{"compound": "Y₂FeZnC", "space_group": "No. 123", "system": "Y_Zn× center, 30-atom host supercell, chemical potentials taken from the elemental phases", "method": "r2SCAN+rVV10", "remark": "doubtful: the cells may be in different spin or electronic states, so their differences needn't come from the stated change", "formation energy [eV]": 1.95}
{"compound": "ScRhAu2", "space_group": "P4/mmm", "system": "Zr substituting for Sc, 1 in 8", "method": "HSE", "substitution energy [eV]": 0.84}
{"compound": "PdAuSn₆Sb₂", "space_group": "No. 5", "system": "(100) slab, 11.6 Å thick layer", "method": "r2SCAN+SOC", "density of states N(E) averaged over approximately EF ± 0.2 eV [states/eV per atom]": 0.385}
{"compound": "Mn₃Co₂Te₆", "space_group": "No. 148", "method": "TM", "remark": "doubtful: it includes the strain energy of another functional's geometry", "mixing energy relative to Co₅Te₆ and Mn₅Te₆ in the R-3 structure [meV atom⁻¹]": 10.19}
{"compound": "TiNbSi₂As₂", "space_group": "No. 99", "method": "PBEsol+SOC", "density of states N(E) averaged over approximately EF ± 0.4 eV [states/eV per atom]": 0.303}
{"compound": "ScZr₃Rh₁₂", "space_group": "No. 123", "system": "W_Zr center (site 2 of 2), on 1 of 6 sublattice sites", "method": "GAM", "density of states N(E) averaged over approximately EF ± 0.4 eV [states/eV per atom]": 0.932}
{"compound": "Rb₃RhH₆", "space_group": "No. 225", "system": "Cs_Rb center (6-fold site), on 1 of 12 sublattice sites", "method": "r²SCAN", "unit-cell parameter a [Å]": 8.747, "average bond length at the dopant site (6 nearest neighbors) [Å]": 2.722, "relative variation of the volume per atom [%]": 1.814}
{"compound": "ordered Hf₂CSi₀.₅Ge₀.₅", "space_group": "No. 187", "method": "rMS-RPBEl", "remark": "doubtful: it includes the strain energy of another functional's geometry", "ΔHf [eV per atom]": -0.85}
{"compound": "Ti₄InN", "space_group": "No. 11", "system": "Cd_In center, on 1 of 4 sublattice sites", "method": "PET-OMat-S (machine-learned potential)", "substitution energy [eV]": 0.48}
{"compound": "Au2Cu3InSn6", "space_group": "P-3m1", "system": "(10-10) surface, 11.2 Å film", "method": "r²SCAN", "calculated bandgap energy [eV]": 0.00}
{"compound": "CdAs₂", "space_group": "No. 98", "system": "Sr_Cd center, on 1 of 16 sublattice sites", "method": "HSE", "calculated widest gap in the density of states around EF [eV]": 1.000, "calculated ε(lowest unoccupied) − ε(highest occupied) [eV]": 1.000, "experiment": "undoped CdAs2 (I4122): band gap = 1.0 eV (298 K)"}
{"compound": "MnCoTe₂", "space_group": "No. 115", "system": "free-standing 2D crystal, thickness 1 layer", "method": "r2SCAN+rVV10", "density of states N(E) averaged over approximately EF ± 0.2 eV [states/eV per atom]": 0.482, "maximum local spin moment [μ_B]": 3.648}
{"compound": "BeZnGe2As4", "space_group": "I-4", "method": "WC", "hole conductivity effective mass (directional harmonic mean) [mₑ]": 0.120}
{"compound": "ordered Sn₀.₂₅Ge₀.₇₅", "space_group": "No. 5", "system": "V_Ge× center (site 5 of 5), simulation box of 36 atoms", "method": "SCAN", "density of states N(E) averaged over approximately EF ± 0.4 eV [states/eV per atom]": 0.198}
{"compound": "Ca2CdCuO4", "space_group": "Cmmm", "method": "GGA-PBEsol", "mixing energy relative to CaCuO₂ and CaCdO₂ in the P4/mmm structure [meV atom⁻¹]": -9.805}
{"compound": "WSeTe", "space_group": "No. 12", "system": "free-standing 2D crystal, 4-layer", "method": "rVV10", "calculated bandgap energy [eV]": 0.00}